Simulation summary

Q: What does SCAN give for beta-silicon nitride (initially P63/m) (remark: doubtful: it includes the strain energy of another functional's geometry)?
A: The structural energy difference relative to the P31c form is -3.28 meV per atom.

Task: estimate the SevenNet-l3i5 (machine-learned potential) result for β-germanium nitride.
Answer: structural energy difference relative to the P31c form -3.01 meV per atom

Q: What does r²SCAN give for β-tin nitride (space group P6<sub>3</sub>/m, #176) (remark: doubtful: it includes the strain energy of another functional's geometry)?
A: The structural energy difference relative to the P31c form is -3.58 meV per atom.